First-principles data

H2O adsorbed on Mo(321) precovered with 7.2 Br per nm², 1.11 nm² cell
functional: r2SCAN+rVV10//rev-vdW-DF2
remark: the same calculation in rev-vdW-DF2 missed its lab check on clean surfaces
adsorption energy E_ads (negative = bound): -0.83 eV
ΔΔE_ads vs. clean surface (positive = weaker binding): 0.15 eV

amorphous oxide of In and Zn in the atomic ratio 1:3, Zn atom (neighbours O at 1.95, 1.98 and 2.05 Å; H at 1.70 Å; nearest metal In at 3.03 Å; 1.7 Å from the defect) at an O vacancy holding one H (charge -1; as H on metal; the missing O was bonded to 1 In and 3 Zn; nearest metals Zn at 1.5 Å, Zn at 1.9 Å, In at 2.2 Å, Zn at 2.7 Å and Zn at 2.9 Å)
functional: r2SCAN ΔSCF
remark: not checked against measurements; a learned potential made the glass; it may ionize in a larger cell; metals trap two of the electrons, and in HSE06 such forms are almost never as stable as charge +1; without the cell's charged background, about 0.2 eV higher per unit of positive charge
core-electron binding energy shift ΔCEBE of Zn 2p from the Zn mean in the defect-free film: 0.11 eV

OH-terminated α-cristobalite SiO2(101) with 4.9 OH nm⁻² as single silanols, reaction O-WF5* + glycol → O-WF4(OCH2CH2OH)* + HF (co-reactant's ligand exchange; following O-H* + WF6 → O-WF5* + HF; the grafted W is bonded to one O of the surface), cell area 1.63 nm²
functional: rev-vdW-DF2//r2SCAN+rVV10
remark: r2SCAN+rVV10 missed its lab check on barriers
activation energy Ea measured from the adsorbed state: 0.82 eV
TS energy relative to isolated reactants: -0.20 eV
activation barrier for the reverse reaction, starting from the adsorbed products: 0.82 eV

gaseous RuOCl, name: chlorooxoruthenium
functional: G0W0@ωB97X-D3(BJ)//ωB97X-D3(BJ)
remark: not checked against measurements; a ground state's spin is unsure
EB of occupied level 7 (numbered from the HOMO, degenerate levels grouped): 11.9 eV
EB of occupied level 8 (numbered from the HOMO, degenerate levels grouped): 12.2 eV
EB of occupied level 9 (numbered from the HOMO, degenerate levels grouped): 12.6 eV
EB of occupied level 10 (numbered from the HOMO, degenerate levels grouped): 13.0 eV
EB of occupied level 11 (numbered from the HOMO, degenerate levels grouped): 13.2 eV
EB of occupied level 12 (numbered from the HOMO, degenerate levels grouped): 13.7 eV